We ran r2SCAN+SOC on Bi substituting for Al in purple plague (AuAl2) (Fm-3m) (1 in 32) (remark: doubtful) and found that its substitutional energy is 2.0 eV. When the (10-10) surface of Co2Ga2Ge (P-3m1) (10.2 Å film) is calculated with HSE06, the work function is 4.6 eV. We ran r2SCAN on the La_Sr defect in IrSr3LiO6 (R-3c) (substituted fraction x = 1/12) (remark: doubtful) and found that its substitutional energy is -2.3 eV. We ran HSE06 on AlRbSbH (R3m) and found that its cell parameter a is 4.394 Å, its lattice constant c is 19.84 Å, its D_calc is 3.533 g cm⁻³, its ⟨dNN⟩ is 2.215 Å and its min. internuclear distance is 1.658 Å. When Bi substituting for Zr in ZrTi2N3 (P-3m1) (1 in 8) is calculated with rVV10, the DOS near EF (about ±0.4 eV) is 0.413 states/eV per atom. When Sn2Au3Pd4(100) (C2/m) (film 8.4 angstroms in thickness) is calculated with r2SCAN, the calculated band-gap energy is 0.0 eV. We ran MS0 on Ga3InPAs3 (R3m) and found that its calculated widest band gap in the vicinity of the Fermi level is 0.374 eV and its calculated energy gap between occupied and unoccupied states is 0.374 eV. We ran HSE06 on Pd2ZrSi2(010) (Cmc21) (film 16.8 angstroms in thickness) and found that its DOS near EF (about ±0.2 eV) is 0.339 states/eV per atom. When a neutral S vacancy (site 6 of 10) in Ta3NbMoS10 (R3m) (45-atom cell, from the pure elements) is calculated with r2SCAN+D3(BJ), the defect formation energy is 3.0 eV. We ran HSE06 on ZnCu4La5 (P4/mmm) (remark: doubtful: it includes the strain energy of another functional's geometry) and found that its E_f is -0.2 eV atom⁻¹. When Sb substituting for S in Cd2HgSTe2 (I-4m2) (1 in 5) is calculated with HISS, the calculated widest band gap in the vicinity of the Fermi level is 0.437 eV, the calculated energy gap between occupied and unoccupied states is 0.437 eV, the net spin magnetization integrated over the cell is 1 μB and the max. atomic spin moment ms is 0.366 μB. When calcium metaniobate(010) (C2/m) (film 5.7 angstroms in thickness) is calculated with r2SCAN+D3(BJ)-ATM, the surface energy per unit area is 1.2 J/m².